HfTaC₂ [P4/mmm], at the lattice parameters of TaNbC₂; PBEsol; C13: 136.2 GPa; C33: 824.2 GPa; C44: 203.2 GPa; polycrystalline Poisson's ratio ν (Hill average): 0.221; longitudinal sound speed in the polycrystalline material: 6.929 km/s; isotropic aggregate VS: 4.147 km/s